Within PET-OMAD-S+D3(BJ) (machine-learned potential), As5 Ga1 In4 in Imm2 is found to have a V/N of 26.2 Å3/atom. MgHg3S4 in P3m1 was studied in r²SCAN+D3(BJ), where its V/N equals 24.8 Å3/atom.